First-principles data

Task: estimate the hybrid DFT (HSE06) result for LaIr2Ga2 in P4/nmm, no. 129.
Answer: volume 18.9 Å³ per atom

Task: estimate the MACE-MPA-0 (machine-learned potential) result for LaRuSnSi in P21/m.
Answer: volume 21.9 Å³ per atom

Q: What does DFT (r2SCAN) give for LuRhH6 in R-3m?
A: The volume is 7.9 Å³ per atom.

Q: What does rVV10 give for NbSn2S6 in R-3, no. 148?
A: The volume is 23.1 Å³ per atom.

Task: estimate the EAM (force field) result for WPt5 in P4/mmm, no. 123 (external pressure of 10 GPa).
Answer: volume 14.9 Å³ per atom

Task: estimate the mBEEF result for HfFeMg4 in F-43m, no. 216 (remark: not the ground state).
Answer: volume 19.9 Å³ per atom

Task: estimate the DFT-PBEsol result for AgNi8In3 in R3m, no. 160 (external pressure of 7.5 GPa).
Answer: volume 12.6 Å³ per atom

Q: What does DFT (r2SCAN) give for Y2Mn3CoSn4 in P-4m2?
A: The volume is 21.7 Å³ per atom.